DFT results

Compound  Space group  System  Functional  Remark  Result
Na2PbCdCl6  R3  v_Na× (site 1 of 2), 30-atom cell, μ_i = μ_i(pure element)  HSE06  doubtful: it includes the strain energy of another functional's geometry  ΔE_f 4.7 eV
Na2CuF4  P21/c  (0 1 0) surface, 9.2 Å thick  LDA  -  maximum local spin moment 0.655 μB